DFT results

| compound | space group | case | method | remark | result |
|---|---|---|---|---|---|
| SbBO3 | P21/c | 300 K | r²SCAN+rVV10 | - | lattice thermal conductivity (kL) 2.0 W m⁻¹ K⁻¹; κ_lat without phonon-isotope scattering 2.0 W m⁻¹ K⁻¹; lattice thermal conductivity κL for 100 nm grains 1.7 W m⁻¹ K⁻¹; phononic thermal diffusivity 0.95 mm²/s; heat capacity at constant volume (Cv) 2.09 MJ/(m³ K); heat-capacity-weighted anharmonic linewidth (% of frequency) 3.5 |
| AuO | C2/c | 300 K | r2SCAN | - | lattice thermal conductivity (kL) 16 W m⁻¹ K⁻¹; κ_lat without phonon-isotope scattering 16 W m⁻¹ K⁻¹; lattice thermal conductivity κL for 100 nm grains 9.9 W m⁻¹ K⁻¹; phononic thermal diffusivity 7.5 mm²/s; heat capacity at constant volume (Cv) 2.07 MJ/(m³ K); heat-capacity-weighted anharmonic linewidth (% of frequency) 0.77 |
| Ga2AuCuO4 | P-6m2 | 300 K | r2SCAN | - | phonon thermal conductivity along the a axis 19 W m⁻¹ K⁻¹; LTC along the b-axis 19 W m⁻¹ K⁻¹; c-axis lattice thermal conductivity 22 W m⁻¹ K⁻¹ |
| ordered W0.25Mo0.75SeS | P3m1 | 600 K | r²SCAN+rVV10 | - | phonon thermal conductivity along the a axis 34 W m⁻¹ K⁻¹; LTC along the b-axis 34 W m⁻¹ K⁻¹; c-axis lattice thermal conductivity 0.51 W m⁻¹ K⁻¹ |
| VGaMgO4 | P4122 | 300 K | r²SCAN+U | - | lattice thermal conductivity (kL) 31 W m⁻¹ K⁻¹; κ_lat without phonon-isotope scattering 32 W m⁻¹ K⁻¹; lattice thermal conductivity κL for 100 nm grains 13 W m⁻¹ K⁻¹; phononic thermal diffusivity 11 mm²/s; heat capacity at constant volume (Cv) 2.93 MJ/(m³ K); heat-capacity-weighted anharmonic linewidth (% of frequency) 0.74 |
| ZnCa2AsP | Cmc21 | 300 K | r2SCAN | - | lattice thermal conductivity (kL) 2.9 W m⁻¹ K⁻¹; κ_lat without phonon-isotope scattering 2.9 W m⁻¹ K⁻¹; lattice thermal conductivity κL for 100 nm grains 2.2 W m⁻¹ K⁻¹; phononic thermal diffusivity 1.7 mm²/s; heat capacity at constant volume (Cv) 1.69 MJ/(m³ K); heat-capacity-weighted anharmonic linewidth (% of frequency) 1.5 |
| ordered In0.5Al0.5N | I-42d | 300 K | r2SCAN | - | phonon thermal conductivity along the a axis 58 W m⁻¹ K⁻¹; LTC along the b-axis 58 W m⁻¹ K⁻¹; c-axis lattice thermal conductivity 52 W m⁻¹ K⁻¹ |
| SnTiMg2O6 | R3 | 300 K | r2SCAN | - | lattice thermal conductivity (kL) 10 W m⁻¹ K⁻¹; κ_lat without phonon-isotope scattering 10 W m⁻¹ K⁻¹; lattice thermal conductivity κL for 100 nm grains 5.8 W m⁻¹ K⁻¹; phononic thermal diffusivity 3.5 mm²/s; heat capacity at constant volume (Cv) 2.89 MJ/(m³ K); heat-capacity-weighted anharmonic linewidth (% of frequency) 1.5 |
| Ca3Mg2FeC6O18 | P-1 | 600 K | r²SCAN+U | - | phonon thermal conductivity along the a axis 2.7 W m⁻¹ K⁻¹; LTC along the b-axis 2.4 W m⁻¹ K⁻¹; c-axis lattice thermal conductivity 2.5 W m⁻¹ K⁻¹ |
| PbNa6O5 | I4mm | 300 K | r2SCAN | - | lattice thermal conductivity (kL) 2.8 W m⁻¹ K⁻¹; κ_lat without phonon-isotope scattering 2.8 W m⁻¹ K⁻¹; lattice thermal conductivity κL for 100 nm grains 2.3 W m⁻¹ K⁻¹; phononic thermal diffusivity 1.1 mm²/s; heat capacity at constant volume (Cv) 2.62 MJ/(m³ K); heat-capacity-weighted anharmonic linewidth (% of frequency) 4.6 |
| CrAsSe3 | Pnma | 300 K | r²SCAN+rVV10 | - | lattice thermal conductivity (kL) 3.2 W m⁻¹ K⁻¹; κ_lat without phonon-isotope scattering 3.2 W m⁻¹ K⁻¹; lattice thermal conductivity κL for 100 nm grains 2.4 W m⁻¹ K⁻¹; phononic thermal diffusivity 1.8 mm²/s; heat capacity at constant volume (Cv) 1.74 MJ/(m³ K); heat-capacity-weighted anharmonic linewidth (% of frequency) 1.3 |
| NpKN2 | C2/m | 600 K | r2SCAN | - | lattice thermal conductivity (kL) 4.2 W m⁻¹ K⁻¹; κ_lat without phonon-isotope scattering 4.2 W m⁻¹ K⁻¹; lattice thermal conductivity κL for 100 nm grains 3.4 W m⁻¹ K⁻¹; phononic thermal diffusivity 1.9 mm²/s; heat capacity at constant volume (Cv) 2.25 MJ/(m³ K); heat-capacity-weighted anharmonic linewidth (% of frequency) 4.1 |
| BaVSi2O7 | Cmcm | at 600 K | r²SCAN+U | - | lattice thermal conductivity (kL) 3.4 W m⁻¹ K⁻¹; κ_lat without phonon-isotope scattering 3.4 W m⁻¹ K⁻¹; lattice thermal conductivity κL for 100 nm grains 2.8 W m⁻¹ K⁻¹; phononic thermal diffusivity 1.2 mm²/s; heat capacity at constant volume (Cv) 2.74 MJ/(m³ K); heat-capacity-weighted anharmonic linewidth (% of frequency) 3.6 |
| Th2N2Se | P-3m1 | at 600 K | r2SCAN | - | phonon thermal conductivity along the a axis 8.8 W m⁻¹ K⁻¹; LTC along the b-axis 8.8 W m⁻¹ K⁻¹; c-axis lattice thermal conductivity 3.8 W m⁻¹ K⁻¹ |
| orthorhombic magnesium silicon nitride | Pna21 | 600 K | r2SCAN | - | phonon thermal conductivity along the a axis 22 W m⁻¹ K⁻¹; LTC along the b-axis 25 W m⁻¹ K⁻¹; c-axis lattice thermal conductivity 25 W m⁻¹ K⁻¹ |
| MgCrN2 | P63/mmc | at 300 K | r2SCAN | - | lattice thermal conductivity (kL) 53 W m⁻¹ K⁻¹; κ_lat without phonon-isotope scattering 59 W m⁻¹ K⁻¹; lattice thermal conductivity κL for 100 nm grains 31 W m⁻¹ K⁻¹; phononic thermal diffusivity 17 mm²/s; heat capacity at constant volume (Cv) 3.15 MJ/(m³ K); heat-capacity-weighted anharmonic linewidth (% of frequency) 0.41 |
| K2Na4Be2O5 | P42/mnm | at 300 K | r2SCAN | - | lattice thermal conductivity (kL) 3.2 W m⁻¹ K⁻¹; κ_lat without phonon-isotope scattering 3.2 W m⁻¹ K⁻¹; lattice thermal conductivity κL for 100 nm grains 2.5 W m⁻¹ K⁻¹; phononic thermal diffusivity 1.3 mm²/s; heat capacity at constant volume (Cv) 2.42 MJ/(m³ K); heat-capacity-weighted anharmonic linewidth (% of frequency) 3.3 |
| CrZnP2O7 | P-1 | 600 K | r²SCAN+U | - | phonon thermal conductivity along the a axis 1.8 W m⁻¹ K⁻¹; LTC along the b-axis 2.2 W m⁻¹ K⁻¹; c-axis lattice thermal conductivity 1.4 W m⁻¹ K⁻¹ |
| VCa3N3 | Cmcm | 600 K | r2SCAN | - | lattice thermal conductivity (kL) 4.1 W m⁻¹ K⁻¹; κ_lat without phonon-isotope scattering 4.1 W m⁻¹ K⁻¹; lattice thermal conductivity κL for 100 nm grains 3.0 W m⁻¹ K⁻¹; phononic thermal diffusivity 1.6 mm²/s; heat capacity at constant volume (Cv) 2.46 MJ/(m³ K); heat-capacity-weighted anharmonic linewidth (% of frequency) 3.5 |
| GaHg2AgS4 | I-42m | 300 K | r2SCAN | - | phonon thermal conductivity along the a axis 0.43 W m⁻¹ K⁻¹; LTC along the b-axis 0.43 W m⁻¹ K⁻¹; c-axis lattice thermal conductivity 0.29 W m⁻¹ K⁻¹ |
| CrTiSbO6 | P42nm | at 300 K | r²SCAN+U | - | lattice thermal conductivity (kL) 22 W m⁻¹ K⁻¹; κ_lat without phonon-isotope scattering 22 W m⁻¹ K⁻¹; lattice thermal conductivity κL for 100 nm grains 11 W m⁻¹ K⁻¹; phononic thermal diffusivity 7.9 mm²/s; heat capacity at constant volume (Cv) 2.78 MJ/(m³ K); heat-capacity-weighted anharmonic linewidth (% of frequency) 1.0 |
| RuGaF6 | R-3 | 300 K | r2SCAN | - | phonon thermal conductivity along the a axis 12 W m⁻¹ K⁻¹; LTC along the b-axis 12 W m⁻¹ K⁻¹; c-axis lattice thermal conductivity 16 W m⁻¹ K⁻¹ |
| MoSi2-type PdTi2 | - | 600 K | r2SCAN | metallic, and in good metals electrons carry most of the heat; by r2SCAN, their part is 47 W/(m K) at 300 K; the lattice part leaves out scattering by electrons, so may be too high | lattice thermal conductivity (kL) 4.7 W m⁻¹ K⁻¹; κ_lat without phonon-isotope scattering 4.8 W m⁻¹ K⁻¹; lattice thermal conductivity κL for 100 nm grains 3.4 W m⁻¹ K⁻¹; phononic thermal diffusivity 1.8 mm²/s; heat capacity at constant volume (Cv) 2.55 MJ/(m³ K); heat-capacity-weighted anharmonic linewidth (% of frequency) 3.5 |
| Ruddlesden–Popper In2La2BaO7 | - | 300 K | r2SCAN | - | phonon thermal conductivity along the a axis 2.4 W m⁻¹ K⁻¹; LTC along the b-axis 2.4 W m⁻¹ K⁻¹; c-axis lattice thermal conductivity 2.1 W m⁻¹ K⁻¹ |